Calculated properties

Compound, Symmetry, Functional, Remark, Result
orthorhombic Fe₂PtAu, No. 47, DFT-r2SCAN, -, lightness in the CIE L*a*b* color space 82; colour parameter a* -1; CIELAB b* 6; CIELAB chroma 6
trigonal CsPbPuI₆, No. 149, r²SCAN+rVV10, -, separation of the two highest valence bands in the VBM spin channel 0.15 eV; magnitude of the VBM offset between spin channels 0.75 eV
orthorhombic CuGa₅, No. 65, DFT-r2SCAN, -, copper 3d density of states at the Fermi energy per eV per copper atom 0.11; gallium 4s density of states at the Fermi energy per eV per gallium atom 0.11; gallium 4p density of states at the Fermi energy per eV per gallium atom 0.29
monoclinic FrTlO, No. 12, r²SCAN+rVV10, -, electron effective mass mn* (density of states) 0.59 m_e; conduction band effective density of states Nc at 300 K 1.1e+19 cm^-3; gap to the next-higher conduction band 1.02 eV; effective mass of a hole (m*h) 1.3 m_e; density-of-states mass md* for holes 3.0 m_e; Nv at 300 K 1.3e+20 cm^-3
rhombohedral CsK₂LaCl₆, No. 146, r²SCAN+rVV10, -, hole eff. mass (ab plane) 18 m_e; c-axis hole effective mass 26 m_e
hexagonal GdIrIn, No. 189, DFT-r2SCAN, -, G-modulus 37.0 GPa; E 100 GPa; ν 0.36; mass per unit volume 11.9 g/cm³; K 116 GPa; universal anisotropy index (5G_V/GR + KV/KR − 6) 0.28
orthorhombic TaRhIrPd, No. 47, DFT-r2SCAN, -, Bader partial charge averaged over Ta sites 1.67 e; Bader partial charge averaged over Rh sites -0.44 e; Bader partial charge averaged over Ir sites -0.82 e; Bader partial charge averaged over Pd sites -0.41 e
tetragonal Ni₅Ir₂GaSi₂, No. 127, DFT-r2SCAN, -, ΔEf -0.4 eV atom⁻¹
monoclinic Ba₂Ir₂ZnSn₃, No. 8, DFT-r2SCAN, "metallic, and in good metals electrons carry most of the heat", B/G 2.30; longitudinal elastic wave velocity (vl) 3.35 km/s; transverse sound velocity 1.76 km/s; average sound speed v_avg 1.96 km/s; ΘD 197 K; minimum lattice thermal conductivity 0.43 W m⁻¹ K⁻¹
triclinic C₅H₆Cl₂GaN, No. 2, r²SCAN+rVV10, -, mh* (12° from b) 5.3 m_e; effective hole mass along a direction tilted 19° from the normal to the b–c plane 9.5 m_e; effective hole mass along the ab-plane normal 16 m_e
monoclinic Y₃Ru₂Zn₄, No. 12, DFT-r2SCAN, -, absorption cross section per unit volume of a small sphere in water from 400 to 700 nm 17 μm²/μm³; absorption cross section per unit volume of a small sphere in water from 700 to 1350 nm 4.8 μm²/μm³
tetragonal MgZr₄Cu, No. 123, DFT-r2SCAN, -, unscreened plasma frequency 2.86 eV; root-mean-square Fermi velocity 3.25 ×10⁵ m/s; resistivity–mean free path product (ρλ) 21.1 ×10⁻¹⁶ Ω m²; smallest principal plasma frequency 1.87 eV; maximum Drude plasma frequency 3.25 eV; resistivity scaling figure of merit ρλ for the best axis 16.4 ×10⁻¹⁶ Ω m²
K3NaNp2O6, C2/c, r²SCAN+U, -, NN Np–O separation 2.27 Å; NN Na–O separation 2.54 Å; NN K–O separation 2.64 Å
Ca3Pd2, R-3, DFT-r2SCAN, -, incompressibility 41 GPa
NiIr3, P4/mmm, DFT-r2SCAN, -, volume magnetization μ0M 0.083 T; spin polarisation P(EF) -12 %
triclinic CsLiCuBr₄, No. 2, r²SCAN+rVV10 shifted to the HSE06 gap, -, principal refractive index at 589 nm (14° from a) 2.14; refractive index at 589 nm at 16° to the c axis 2.23; n(589 nm) at 18° from the b axis 2.33